Calculated properties

DFT (r2SCAN) gives rhombohedral Sc2Co3Ni5 (space group No. 160) (remark: the magnetic order is undecided) a magnetic moment of 0.63 μB per atom.
DFT (r2SCAN) predicts that orthorhombic Ru6Si (space group No. 63) has an E_f of -0.05 eV/atom.
DFT (r2SCAN) gives monoclinic YTa3N6 (space group No. 11) a crystallographic density Dx of 10.75 g/cm³, an energy above the convex hull of competing phases of 133 meV/atom and an atomization energy per atom of 6.98 eV/atom.
HSEsol gives Cs2Zn2Sb4Te9 (space group C2/m) a magnetic moment of 0.00 μB per atom.
DFT (r2SCAN) predicts that monoclinic AgZnAlO3 (space group No. 12) has a volume of 11.5 A^3/atom.
DFT (r2SCAN) gives YTiRh2H12 (space group R-3m) a magnetic moment of 0.03 μB per atom.
r2SCAN+U predicts that orthorhombic SrFeSiO4 (space group No. 62) (remark: the magnetic order is undecided) has a magnetic moment of 0.00 μB per atom.
DFT (r2SCAN) predicts that LaAu2InO4 (space group P-1) has a crystallographic density Dx of 9.42 g/cm³, an energy above the convex hull of competing phases of 197 meV/atom, an atomization energy per atom of 4.71 eV/atom and a total density of states (TDOS) at EF of 0.22 per eV per atom.
r2SCAN+rVV10 gives ErH2(BH4) (space group Ibam) an E_f of -0.43 eV/atom.
r2SCAN+rVV10 gives ZrVSbO7 (space group P21/c) a volume of 14.7 A^3/atom.
DFT (r2SCAN) gives WFe3Pd4 (space group I4/mmm) a maximum local moment m_max of 3.32 Bohr magnetons, a magnetization of 0.82 T, a Fermi-level spin polarization magnitude of 47 % and an energy advantage of parallel spin alignment over the best alternative arrangement of 15 meV per magnetic atom.
vdW-DF3-opt2 gives monoclinic AgSbTeS (space group No. 12) an E_f of -0.10 eV/atom.
DFT (r2SCAN) predicts that monoclinic LaSc3Si3 (space group No. 14) has a volume of 21.1 A^3/atom.
DFT (r2SCAN) predicts that monoclinic Ga2HfTaN5 (space group No. 7) has a crystallographic density Dx of 9.12 g/cm³ and an atomization energy per atom of 5.95 eV/atom.
PBEsol+DMFT at 600 K with a fixed double counting predicts that Heusler Co2TiSn (double counting: fixed, bands: pbesol, kelvin: 600) has a magnetic-ion PDOS normalized to the total DOS at the poorer DMFT gap edge (0 when the gap is absent or determined by a wide band) of 0.00 %.
DFT (r2SCAN) predicts that orthorhombic Ba3MoS6 (space group No. 60) has a maximum local moment m_max of 1.11 Bohr magnetons, a magnetization of 0.00 T and an energy advantage of parallel spin alignment over the best alternative arrangement of -3 meV per magnetic atom.